1. o-hafnium(IV) oxide (space group Pca2_1), (La_Hf–Ta_Hf) defect complex: r²SCAN (remark: some electrons of La_Hf–Ta_Hf(-5) may be the host's own; La_Hf–Ta_Hf(-5) may not be converged; some electrons of La_Hf–Ta_Hf(-6) may be the host's own; La_Hf–Ta_Hf(-6) may not be converged) transition level above valence band (-5/-6) 4.95 eV
2. K2Na4Be2O5 (space group P4_2/mnm), point defect Vac_O, site at 0 0 0, multiplicity 2, Wyckoff letter a: r²SCAN with HSE06 band edges (remark: further charges may be stable) zero phonon line (electron capture at charge +2) 2.08 eV, relaxation energy (electron capture at charge +2) 1.14 eV, mean phonon energy (electron capture at charge +2) 48 meV, lower bound on the Huang Rhys factor (electron capture at charge +2) 23.7, classical barrier to nonradiative capture (electron capture at charge +2) 0.19 eV, emission peak if radiative (electron capture at charge +2) 0.94 eV
3. dizinc stannate (Zn2SnO4) (space group Cmmm), point defect Ni_Sn, at the allowed chemical potentials that minimize its formation energy: r²SCAN with HSE06 band edges (remark: further charges may be stable) formation energy with Fermi level in mid gap 1.91 eV
4. YOF (space group Pnma), O vacancy: r²SCAN with HSE06 band edges emission width at 300 K (hole capture at charge +1) 0.77 eV
5. BaCaSn2O6 (space group Pmn2_1), (100)-oriented surface, O-terminated, with O and 2 Sn beneath, from the bulk band edges: HSE06 ionization energy 6.9 eV
6. wurtzite ZnO (space group P63mc), (21-30) surface, ending in ZnO over ZnO, from the bulk band edges: HSE06 electron affinity 4.5 eV; vs experiment: ZnO (P63mc): electron affinity 4.5 eV
7. tungsten(IV) selenide (WSe2) (space group P6_3/mmc), interstitial Na diffusion, bulk 2H, charge state +1: r²SCAN (remark: r2SCAN's barrier changed by -0.11 eV from the smaller supercell to the larger, so it may not be converged in the cell's size) migration barrier (within the (0 0 1) plane) 1.20 eV
8. antifluorite diberyllium carbide, point defect Al_C, at the allowed chemical potentials that minimize its formation energy: r²SCAN with HSE06 band edges (remark: further charges may be stable) formation energy with Fermi level in mid gap 8.84 eV
9. NiPt2Ag (space group R-3m), (0001)-oriented surface, Pt-terminated, with Ni beneath: r²SCAN work function 5.0 eV
10. SrBi2O4 (space group C2/m), bismuth–strontium anti-site defect pair, charge: 0: r²SCAN+rVV10 energy to exchange two nearby atoms 1.28 eV
11. Hf0.75Y0.25IrGe (space group Pnma), random-alloy phase: r²SCAN mixing energy 17.3 meV/atom, interaction parameter 0.277 eV per shared site, density 13.75 g/cm³, volume above Vegard's law -0.2 %
12. monoclinic ZrO2 (space group P21/c), Mg on Zr's site next to interstitial H: HSE06 (remark: the host may rearrange around Mg_Zr–H_i(+1); shallow levels aren't counted) highest stable charge 1 e
13. orthorhombic BiSbSe3 (space group Pnma), self-trapped hole: r²SCAN+rVV10 (remark: no self-trapped carrier was found) trapping energy 0.00 eV
14. gallium monoarsenide (GaAs), (Be_Ga–Mg_Ga) defect complex: r²SCAN binding energy (positive if they attract) (Be_Ga(-1) + Mg_Ga(-1) → Be_Ga–Mg_Ga(-2)) -0.26 eV
15. thorium nitride bromide (ThNBr) (space group P4/nmm), point defect N_Br: r²SCAN+rVV10 with HSE06 band edges (remark: further charges may be stable) emission width at 300 K (hole capture at charge -2) 0.55 eV
16. hexagonal rubidium magnesium trifluoride, point defect Li_Mg, Wyckoff position 4f (1/3, 2/3, 0.65): DD-RSH-CAM (remark: further charges may be stable) transition level above valence band (0/-1) 4.42 eV, transition level below conduction band (0/-1) 9.18 eV